Computed values

In experiments on NTi (Fm-3m), the longitudinal speed of sound is 9.4 km/s (Brillouin scattering), the transverse speed of sound is 5.72 km/s (Brillouin scattering) and the Debye temperature is 636 K (rock-salt (B1)). When NTi is calculated with r2SCAN+D3, the longitudinal speed of sound is 10.3 km/s, the transverse speed of sound is 6.17 km/s and the Debye temperature is 963 K.
As measured, CSi (F-43m) has a longitudinal speed of sound of 11.2 km/s (cubic) and a Debye temperature of 1200 K (3C, quoted as acoustic-phonon Debye temperature, approximate). As measured, CSi (P63mc) has a transverse speed of sound of 7.62 km/s (ceramic, pressureless sintered Regular Hexoloy, residual porosity, density 3.152 g/cm3, ultrasonic). When 3C-CSi is calculated with SCAN, the longitudinal speed of sound is 12.4 km/s, the transverse speed of sound is 7.95 km/s and the Debye temperature is 1184 K.